Q: What does ωB97X-D3(BJ) give for gaseous Pt(MeCp)Me3⁺ (doublet, cation of: trimethyl(methylcyclopentadienyl)platinum)?
A: The Hirshfeld spin population ρ_spin of each coordinated methyl group is 0.06.